Computed values

Within PET-OMAD-S (machine-learned potential), ordered Mg0.5Zn0.5Sc (P4mm) is found to have a wavenumber of the lowest-lying optical phonon at the Brillouin zone centre (negative if imaginary) of 128.4 cm⁻¹.
C40 TaSi2 (P6422) was studied in AM05, where its near-Fermi-level density of states (DOS, window half-width ≈ 0.4 eV) equals 0.310 states/eV per atom.